{"compound": "α-cristobalite SiO2(101) with a single-silanol density of 4.9 nm⁻²", "system": "band of the bend of OH bonded to Si (mixed with the Si-O stretch of OH bonded to Si; motion of the slab's own bonds; the lower in wavenumber of 2 such; 3 modes per cell) at the reacting site after the step B-O-H* + HfCl4 → B-O-HfCl3* + HCl (earlier: BCl3 binds at O-H and loses Cl as HCl, then H2O replaces the grafted group's Cl with OH, releasing HCl (twice)), in-plane cell area of 1.6 nm²", "method": "rev-vdW-DF2", "remark": "such values missed their lab check in r2SCAN+rVV10; the product may have lower forms", "harmonic band position averaged over modes with intensities as weights [1/cm]": 864}